## AlCu2Ti (P4/mmm)
DFT-PBEsol results
energy of formation: -0.2 eV/atom

## WAs (Pnma)
DFT-PBEsol results
density of states within about 0.4 eV of the Fermi level: 0.516 states/eV per atom

## Sc2C (P-3m1)
HSEsol results
density of states within about 0.4 eV of the Fermi level: 0.554 states/eV per atom

## AuAg2Pt2Ba (Cccm)
DFT-HSE06 results
energy of formation: -0.4 eV/atom

## AlWMoNb (P4/mmm), superlattice with 1/1 periodicity
DFT-HSE06 results
energy of formation: 0.0 eV/atom

## wurtzite-derived zinc antimony nitride (Cmc21)
DFT-HSE06 results
volume: 13 Å³/atom

## Pt2Ir2W (P4/n), superlattice with 2/2 periodicity
PET-OMat-S (machine-learned potential) results
energy of formation: -0.2 eV/atom

## BaRh3Pb2 (P6/mmm)
DFT-HSE06 results
calculated band gap: 0.0 eV

## AgCuRh2Zr8 (Pmmm), superlattice with 1/1 periodicity
PET-OMAD-S (machine-learned potential) results
volume: 19 Å³/atom

## rutile-type tungsten dioxide
DFT-PBEsol results
calculated band gap: 0.0 eV

## wurtzite mercury telluride
PET-OMat-S+D3(BJ) (machine-learned potential) results
elastic constant C44: 11.04 GPa
Poisson's ratio (Hill average): 0.357
longitudinal speed of sound in a polycrystal: 2.743 km/s
transverse speed of sound in a polycrystal: 1.295 km/s
elastic Debye temperature: 132.4 K
observed: HgTe (F-43m): Poisson's ratio = 0.35 (290 K, Hill average from single-crystal stiffnesses), longitudinal speed of sound = 2.76 km/s (298 K), Debye temperature = 142.8 K (from elastic constants, limit T to 0 K)

## ordered Mg0.5Zn0.5O (P3m1), superlattice with 3/3 periodicity
DFT-PBEsol results
shear modulus (Hill average): 43.33 GPa
Young's modulus (Hill average): 117.1 GPa
Poisson's ratio (Hill average): 0.351
longitudinal speed of sound in a polycrystal: 6.649 km/s
transverse speed of sound in a polycrystal: 3.186 km/s
elastic Debye temperature: 468.0 K